Within PET-OMat-S (machine-learned potential), Ni₈Pd₂AlGa₅ (I4/mmm, tetragonal) is found to have a bulk modulus of 161 GPa.

Ti4MnRh3 (P4/mmm) was studied in DFT-PBEsol, where its bulk modulus equals 209 GPa.

Within DFT-PBEsol, MgY₂Se₃ (I4/mmm, tetragonal) is found to have a bulk modulus of 78 GPa.

Hf₂AlSi₂ (Immm, orthorhombic) was studied in PET-OMat-S (machine-learned potential), where its bulk modulus equals 138 GPa.

Co₂PdSe₄ (C2/m, monoclinic) was studied in PET-OMat-S (machine-learned potential), where its bulk modulus equals 77 GPa.

YMoN₃ (Ama2, orthorhombic) was studied in PET-OMat-S (machine-learned potential), where its bulk modulus equals 131 GPa.

Within DFT-PBEsol, Ca6Zn5Sn (Immm) is found to have a bulk modulus of 38 GPa.

Within DFT-PBEsol, Ba5As2 (C2/c) is found to have a bulk modulus of 20 GPa.

Ru₄Co₃Au₂ (Fmm2, orthorhombic) was studied in MACE-MPA-0 (machine-learned potential) (remark: not the ground state), where its bulk modulus equals 197 GPa.

Sc₄BiTe₃ (I4/mmm, tetragonal) was studied in PET-OMat-S (machine-learned potential), where its bulk modulus equals 61 GPa.

AgIn₂AsTe₂ (I-4m2, tetragonal) was studied in DFT-PBEsol (remark: doubtful: it relaxed to a cell whose proportions differ from the given one's by over 8%), where its bulk modulus equals 48 GPa.

Within SevenNet-l3i5 (machine-learned potential), Be4CdZn3Te8 (P3m1) is found to have a bulk modulus of 42 GPa.

Cu₂SiO₃ (Cmc2₁, orthorhombic) was studied in SevenNet-0 (machine-learned potential), where its bulk modulus equals 54 GPa.

Sr2Cu2HfSe5 (C2/m) was studied in PET-OMat-S (machine-learned potential), where its bulk modulus equals 46 GPa.

Within PET-OMat-S (machine-learned potential), YMn₂PN (Cmcm, orthorhombic) is found to have a bulk modulus of 155 GPa.

CoCuAl₂ (Fm-3m, cubic) was studied in EAM (force field), where its bulk modulus equals 80 GPa.